Computed values

[RPBE on r2SCAN geometries] RuSi (ruthenium monosilicide) (space group Pm-3m, cubic), Ca diffusion via vacancies, Ru-substitutional, in a pair with V_Ru, rich limits at Δμ_i = 0 or zero vacancy formation energy, whichever is reached first, without other compounds (remark: the same calculation in r2SCAN missed its lab check; may not be converged with the cell's size; an upper bound; diffusion in real samples may be far faster): activation energy of diffusion with equilibrium vacancies (Ru-rich) = 3.90 eV, activation energy of diffusion with equilibrium vacancies (Si-rich) = 3.43 eV
[optB86b-vdW on r2SCAN geometries] TaN (space group P-62m), Pd migration by the vacancy mechanism, on Ta's site, paired with a vacancy of Ta, rich limits set by the pure elements or spontaneous vacancies, ignoring other compounds (remark: the same calculation in r2SCAN missed its lab check; may not be converged with the cell's size; diffusion in real samples may be far faster): activation energy of diffusion with equilibrium vacancies (Ta-rich) = 6.51 eV, activation energy of diffusion with equilibrium vacancies (N-rich) = 3.83 eV
[RPBE on r2SCAN geometries] ZrSi2 (zirconium disilicide) (space group Cmcm, orthorhombic), Au diffusion via vacancies, on Si's site, paired with a Si vacancy, axes c < a < b, rich limits from the pure elements or spontaneous vacancy formation, competing phases ignored (remark: the same calculation in r2SCAN missed its lab check; diffusion in real samples may be far faster): activation energy of diffusion with equilibrium vacancies (Zr-rich) = 1.43 eV, activation energy of diffusion with equilibrium vacancies (Si-rich) = 2.26 eV
[RPBE on r2SCAN geometries] Ta2N (tantalum heminitride) (space group P-31m, trigonal), Ca diffusion via vacancies, Ta-substitutional, in a pair with V_Ta, rich limits at Δμ_i = 0 or zero vacancy formation energy, whichever is reached first, without other compounds (remark: the same calculation in r2SCAN missed its lab check; diffusion in real samples may be far faster): activation energy of diffusion with equilibrium vacancies (Ta-rich) = 5.70 eV, activation energy of diffusion with equilibrium vacancies (N-rich) = 4.52 eV
[optB86b-vdW on r2SCAN geometries] AlTa2C (space group P63/mmc, hexagonal), Si diffusion via vacancies, Al-site substitutional–vacancy pair, vacancy also on the Al site (remark: the same calculation in r2SCAN missed its lab check; diffusion in real samples may be far faster): activation energy of diffusion with equilibrium vacancies (against bulk Al) = 3.44 eV
[PBEsol on r2SCAN geometries] MoP (molybdenum monophosphide) (space group P-6m2, hexagonal), Os diffusion via vacancies, P-substitutional, in a pair with V_P, rich limits at Δμ_i = 0 or zero vacancy formation energy, whichever is reached first, without other compounds (remark: the same calculation in r2SCAN missed its lab check; an upper bound; diffusion in real samples may be far faster): activation energy of diffusion with equilibrium vacancies (Mo-rich) = 2.92 eV, activation energy of diffusion with equilibrium vacancies (P-rich) = 4.44 eV
[RPBE on r2SCAN geometries] HfB2 (hafnium diboride) (space group P6/mmm, hexagonal), Sn diffusion via vacancies, Hf-substitutional, in a pair with V_Hf, rich limits at Δμ_i = 0 or zero vacancy formation energy, whichever is reached first, without other compounds (remark: the same calculation in r2SCAN missed its lab check; may not be converged with the cell's size; an upper bound; diffusion in real samples may be far faster): activation energy of diffusion with equilibrium vacancies (Hf-rich) = 9.17 eV, activation energy of diffusion with equilibrium vacancies (B-rich) = 6.24 eV
[PBEsol on r2SCAN geometries] NiAl (nickel monoaluminide) (space group Pm-3m, cubic), Y diffusion via vacancies, Al-substitutional, in a pair with V_Al, rich limits at Δμ_i = 0 or zero vacancy formation energy, whichever is reached first, without other compounds (remark: the same calculation in r2SCAN missed its lab check; diffusion in real samples may be far faster): activation energy of diffusion with equilibrium vacancies (Ni-rich) = 2.45 eV, activation energy of diffusion with equilibrium vacancies (Al-rich) = 3.57 eV